First-principles data

Task: estimate the HSE06 result for Be<sub>5</sub>C<sub>2</sub>N<sub>6</sub> (space group No. 21).
Answer: calculated band gap 3.99 eV

Task: estimate the r2SCANh result for Au<sub>3</sub>Ga<sub>4</sub>NaS<sub>8</sub> (space group No. 3).
Answer: calculated band gap 2.53 eV